DFT results

formula & case & method & remark & result \\
\hline
aqueous-phase Si–O bond scission in the SiO$_{2}$ model cluster Si(OH)$_{3}$-OSiH$_{3}$ by H2O with the assistance of H$_{2}$PO$_{4}$⁻ & 3 further explicit waters, etchant at 1 mol/L, an alternative to the lowest path found, associative path & LC-ωPBE-D3(BJ)/SMD//B3LYP-D4 & this method missed its lab check & Gibbs energy of activation at 25 °C taken as the largest increase from the reactants or any preceding minimum 68.3 kJ/mol \\
Ge–H bond scission by HF(aq) in the Ge(SiH$_{3}$)$_{2}$F–H cluster model of SiGe & 3 further explicit waters, etchant at 1 mol/L, an alternative to the lowest path found, direct path with no adduct & r2SCAN-D4/SMD//B3LYP-D4 & this method missed its lab check; ωB97M-V's barriers for Ge and SiGe are far above those from measured etch rates & Gibbs energy of activation at 25 °C taken as the largest increase from the reactants or any preceding minimum 101.6 kJ/mol \\
HF-induced splitting of GeF$_{3}$-SnH$_{3}$ (GeSn model cluster) at its Ge–Sn bond under aqueous conditions & 3 further explicit waters, etchant at 1 mol/L, an alternative to the lowest path found, associative path & LC-ωPBE-D3(BJ)/SMD//B3LYP-D4 & this method missed its lab check; rough, as a constrained structure stands in for a saddle & Gibbs energy of activation at 25 °C taken as the largest increase from the reactants or any preceding minimum 206.0 kJ/mol \\
Ga-As bond breaking by acid hydrolysis (H$_{3}$O⁺, aqueous) in the Ga(OH)$_{2}$(H$_{2}$O)-AsH$_{2}$ cluster model of GaAs & 6 further explicit waters, etchant at 1 mol/L, hydrolysis & LC-ωPBE-D3(BJ)/SMD//B3LYP-D4 & this method missed its lab check; the metal has fewer neighbors than in many solids, so may react far more easily than its film; the metal may hold too few waters; ωB97M-V's barriers on metals are below measured ones & Gibbs energy of activation at 25 °C taken as the largest increase from the reactants or any preceding minimum 67.3 kJ/mol; log10 k (Eyring, per bond, k in s⁻¹, 25 °C, 1 M etchant) 1.0 \\
Sn-O bond breaking by acid hydrolysis (H$_{3}$O⁺, aqueous) in the Sn(OH)$_{3}$-OSn(OH)$_{3}$ cluster model of SnO$_{2}$ & 1 further explicit water, etchant at 1 mol/L, hydrolysis & ωB97M-V/SMD//B3LYP-D4 & this method missed its lab check; the metal has fewer neighbors than in many solids, so may react far more easily than its film; the metal may hold too few waters; with so few waters the separated reactants lie too high, so the etchant seems too reactive; ωB97M-V's barriers on metals are below measured ones; forms with a further bridge, which can be much lower, were left out & Gibbs energy of activation at 25 °C taken as the largest increase from the reactants or any preceding minimum 34.7 kJ/mol; log10 k (Eyring, per bond, k in s⁻¹, 25 °C, 1 M etchant) 6.7 \\
the aqueous cleavage of the Si-C bond of SiF3-CH3 (a cluster model of a low-k organosilicate) by HF2⁻ & 4 further explicit waters, etchant at 1 mol/L, associative path & PBE0-D3(BJ)/SMD//B3LYP-D4 & this method missed its lab check & Gibbs energy of activation at 25 °C taken as the largest increase from the reactants or any preceding minimum 115.2 kJ/mol; log10 k (Eyring, per bond, k in s⁻¹, 25 °C, 1 M etchant) -7.4 \\
the aqueous cleavage of the Si-Si bond of Si(SiH3)(OH)2-SiH3 (a cluster model of silicon) by two HF & 3 further explicit waters, etchant at 1 mol/L, its parts already together, associative path & PBE0-D3(BJ)/SMD//B3LYP-D4 & this method missed its lab check & Gibbs energy of activation at 25 °C taken as the largest increase from the reactants or any preceding minimum 77.4 kJ/mol; log10 of the per-bond transition state theory rate in s⁻¹ at 25 °C with 1 M preformed etchant complex -0.8 \\
HF-induced splitting of GeH$_{2}$(OH)-SnH$_{3}$ (GeSn model cluster) at its Ge–Sn bond under aqueous conditions & 3 further explicit waters, etchant at 1 mol/L, associative path & r2SCAN-D4/SMD//B3LYP-D4 & this method missed its lab check & Gibbs energy of activation at 25 °C taken as the largest increase from the reactants or any preceding minimum 100.8 kJ/mol; log10 k (Eyring, per bond, k in s⁻¹, 25 °C, 1 M etchant) -4.9 \\